According to r²SCAN+rVV10, Hg₂CdTe₂S [Cmc2₁, no. 36] has a shear modulus of 14 GPa and a Young's modulus of 37 GPa.
At the DFT (PBEsol) level, a (211)-oriented surface of Tb₂MgGe₂ [P4/mbm, no. 127] shows a work function of 3.64 eV.